Formula, Space group, Method, Remark, Result
Ca2IrZn6, P-3m1, r2SCAN, -, a-axis length 5.534 Å; cell length c 6.013 Å; density 6.921 g/cm3; avg. NN distance rNN 2.688 Å; average distance from Ca to its 18 nearest neighbors 3.275 Å
MnNiSe2O8, "P-3m1, trigonal", r2SCAN, not the ground state, a-axis length 5.352 Å; cell length c 6.160 Å